Calculated properties

Compound	Symmetry	Functional	Magnetic ions' share of the states at the poorer edge of that gap [%]
Mo₃Ni₂O₈	P6₃mc	r2SCAN+DMFT at 600 K	0.00